Computed values

With rev-vdW-DF2, we obtain for an ordered monolayer of the alcohol C18H38O (R-OH → RO* + H*, R = octadecyl, H* on a surface anion) on bare tetragonal SrTiO3(001), TiO2-ended (packing density 4.95 molecules/nm², 3 per supercell) (remark: this kind of calculation missed its lab check; such tilts were far too large; protons moved, so the layer isn't quite the equation's product) an avg. tail tilt vs. surface normal of 30.7 deg.
Calculations on an ordered monolayer of the thiol C12H26S (R-SH → RS* + ½ H2, R = dodecyl) on bare Co(0001) substrate (packing density 5.44 molecules/nm², 2 per supercell) with rev-vdW-DF2 (remark: this kind of calculation missed its lab check; such tilts were far too large) yield an avg. tail tilt vs. surface normal of 22.5 deg.
Calculations on an ordered monolayer of the thiol C11H24OS (R-SH → RS* + H*, R = 11-hydroxyundecyl, H* on a surface anion) on bare GaN(10-10) (4.06 molecules per nm², 2 per cell) with rev-vdW-DF2 (remark: this kind of calculation missed its lab check; such tilts were far too large) yield an avg. tail tilt vs. surface normal of 46 deg.
Calculations on an ordered monolayer of the phosphonic acid C6H2F5O3P (R-PO(OH)2 → RPO3H* + H*, R = pentafluorophenyl, H* on a surface anion) on bare AlN(10-10) surface (packing density 4.32 molecules/nm², 2 per supercell) with rev-vdW-DF2 (remark: this kind of calculation missed its lab check; such tilts were far too large; protons moved, so the layer isn't quite the equation's product; the molecules pull a cation off the surface, and may etch it) yield an avg. tail tilt vs. surface normal of 17 deg.